Computed values

Calculations on a substitutional Si impurity at the Te site (SiTe) in skippenite (Bi2Se2Te) in No. 166 (site fraction 1/7) with r2SCAN+D3(BJ) yield an energy of substitution of 3.2 eV.
Calculations on Cu substituting for Te (4-fold site) in Ga2Te5 in I4/m (1 in 20) with r2SCAN+rVV10 yield an energy of substitution of 0.8 eV.
Calculations on Cl substituting for S (site 7 of 7) in MgZn6S7 in R3m (1 in 21) with PBEsol yield an energy of substitution of 1.5 eV.
Calculations on a substitutional In impurity at the Sc site (InSc) (site 2 of 2) in AlSc2N3 in No. 59 (site fraction 1/16) with r2SCAN+rVV10+SOC yield an energy of substitution of 4.9 eV.
Calculations on a substitutional Cu impurity at the Pd site (CuPd) in Al3Pd3PtGe in No. 146 (site fraction 1/12) with PBEsol yield an energy of substitution of 1.6 eV.
With PBEsol, we obtain for Nb substituting for In in In in I4/mmm (1 in 32) (remark: doubtful) an energy of substitution of 1.1 eV.
Calculations on a substitutional Si impurity at the As site (SiAs) in chalcopyrite cadmium germanium diarsenide (site fraction 1/16) with r²SCAN yield an energy of substitution of 1.4 eV.
Calculations on Sn substituting for In in Y3IrPdAgIn3 in P3 (1 in 9) with r2SCAN+SOC (remark: doubtful: it includes the strain energy of another functional's geometry) yield an energy of substitution of -0.2 eV.
With optB88-vdW, we obtain for a substitutional Ta impurity at the Sn site (TaSn) in fluorite-type Sn2Pt (site fraction 1/16) (remark: doubtful) an energy of substitution of 0.0 eV.
Calculations on a substitutional Cr impurity at the Nb site (CrNb) (site 1 of 2) in RhNb in No. 51 (site fraction 1/12) with HSE06 yield an energy of substitution of 0.6 eV.
With PET-MAD-S 1.6 (machine-learned potential), we obtain for a substitutional Al impurity at the Sc site (AlSc) (site 2 of 3) in Sc5SeS5 in No. 2 (site fraction 1/15) an energy of substitution of 3.1 eV.
With r2SCAN+rVV10, we obtain for a substitutional In impurity at the Pt site (InPt) (site 2 of 2) in Pt4SnS10 in No. 2 (site fraction 1/8) an energy of substitution of 0.4 eV.